First-principles data

SiF4 adsorbed on bare θ-TaN(0001), ending in Ta, coverage 1.12 per nm², intact
functional: rev-vdW-DF2
remark: the surface is metastable, as it has a lower form; at best metastable, as a reacted form is lower in r2SCAN+rVV10
minimum F-Ta distance between adsorbate F and surface Ta: 2.21 Å